Simulation summary

Crystal  Space group  Case  Method  Result
Al2Ga2PNSb2  P2  -  optB86b-vdW  formation energy -0.17 eV per atom
Ga3AsSb2 (100) surface  Imm2  4.2 Å film  PET-MAD-S 1.6 (machine-learned potential)  surface energy 0.48 J/m²